Q: What does r2SCAN meta-GGA give for 4H-SiC (P63mc) with N on 6.25% of the Si sites (3.0×10²¹ cm⁻³) (periodic array of neutral dopants, site beside 4 C (quasi-cubic), at the undoped r2SCAN lattice, third-lowest competing form, moved to the site beside 4 C (hexagonal), site symmetry 3m) (remark: not checked against measurements)?
A: The energy relative to the preferred form with site symmetry m is 0.66 eV, the interatomic distance from N averaged over its first nearest neighbors (1NN) is 1.855 Å, the minimum nearest-neighbor bond length d_min of N is 1.730 Å, the max. N NN distance is 2.228 Å, the distance of N from the ideal lattice position is 0.19 Å and the spin magnetic moment per dopant atom is 0.87 Bohr magnetons.

Task: estimate the r2SCAN meta-GGA result for β-Ga2O3 (C2/m) with Ti on 4.17% of the Ga sites (1.6×10²¹ cm⁻³) (periodic array of neutral dopants, site beside 6 O, at the undoped r2SCAN lattice, a competing form, moved to the site beside 4 O, site symmetry m) (remark: not checked against measurements).
Answer: energy relative to the preferred form with site symmetry m 0.69 eV, interatomic distance from Ti averaged over its first nearest neighbors (1NN) 1.899 Å, minimum nearest-neighbor bond length d_min of Ti 1.851 Å, max. Ti NN distance 1.921 Å, distance of Ti from the ideal lattice position 0.20 Å and spin magnetic moment per dopant atom 0.86 Bohr magnetons

Q: What does r2SCAN meta-GGA give for C2/m β-Ga2O3 with 4.17% Sn-for-Ga substitution (1.6×10²¹ dopants per cm³) (periodic array of neutral dopants, site beside 6 O, at the undoped r2SCAN lattice, a competing form, moved to the site beside 4 O, site symmetry m) (remark: not checked against measurements)?
A: The energy relative to the preferred form with site symmetry m is 0.75 eV, the interatomic distance from Sn averaged over its first nearest neighbors (1NN) is 1.971 Å, the minimum nearest-neighbor bond length d_min of Sn is 1.956 Å, the max. Sn NN distance is 1.985 Å and the distance of Sn from the ideal lattice position is 0.07 Å.